monoclinic ordered Ta1.5Nb0.5O5 (Pm) by PBEsol → energy relative to the composition-weighted average of Ta2O5 and Nb2O5 in their Pmmn forms 0.976 meV/atom